DFT results

formula & space group & system & theory & remark & result \\
\hline
ordered InSe0.5S0.5 & Pmn21 & -1.6% biaxial strain in the (001) plane & r2SCAN meta-GGA & - & hole mass (harmonic mean over directions) 0.464 m_e; energy relative to the unstrained cell 2.504 meV/atom; mean in-plane stress, positive in tension -0.919 GPa \\
MgHfO3 & Cmce & - & DFT (PBE) & - & hole mass (harmonic mean over directions) 1.459 m_e \\
La3YO6 & P3m1 & - & LAK & doubtful & hole mass (harmonic mean over directions) 2.496 m_e \\
ScInAl4N6 & Cm & -3% biaxial strain in the (001) plane & DFT (PBE) & doubtful & hole mass (harmonic mean over directions) 0.742 m_e \\
MgZnSiO4 & C2/m & - & GLLB-SC & doubtful & hole mass (harmonic mean over directions) 3.982 m_e \\
Zn2InAl3O8 & Cm & -1% uniaxial strain along [100] & PBEsol+D3(BJ) & doubtful & hole mass (harmonic mean over directions) 2.180 m_e \\
Ga2SeS & P63mc & -1% biaxial strain in the (0001) plane & r²SCAN+D4 & - & hole mass (harmonic mean over directions) 0.427 m_e; energy relative to the unstrained cell 2.092 meV/atom; mean in-plane stress, positive in tension -1.494 GPa \\
YLuO3 & P3m1 & +3% biaxial strain in the (0001) plane & DFT (PBEsol) & - & hole mass (harmonic mean over directions) 0.880 m_e \\
BeMg3Hg3S7 & R3m & - & PBEsol+D3(BJ) & - & hole mass (harmonic mean over directions) 0.361 m_e \\
ZnGeO2 & Cmc21 & - & TASK & - & hole mass (harmonic mean over directions) 0.747 m_e \\
CaSO4 & F-43m & +1% uniaxial strain along [111] & r2SCAN meta-GGA & doubtful & hole mass (harmonic mean over directions) 4.061 m_e \\
Zn2Cd2SeTe3 & C2 & - & optB86b-vdW & - & hole mass (harmonic mean over directions) 0.159 m_e \\
W3MoS2Se6 & P3m1 & -1.6% biaxial strain in the (0001) plane & DFT-LDA & - & hole mass (harmonic mean over directions) 1.111 m_e \\
Al3PAs2 & C2221 & - & DFT-LDA & - & hole mass (harmonic mean over directions) 0.254 m_e \\
CdHgPCl & Pmm2 & +2.4% biaxial strain in the (010) plane, other dimensions held & PBEsol+D3 & doubtful & hole mass (harmonic mean over directions) 0.500 m_e \\
InGaAlN3 & P3m1 & +1.5% biaxial strain in the (0001) plane & DFT (PBE) & - & hole mass (harmonic mean over directions) 0.514 m_e \\